{"compound": "Ca2DyTaO6", "space_group": "Pc", "method": "DFT (r2SCAN)", "formation energy [eV/atom]": -3.48}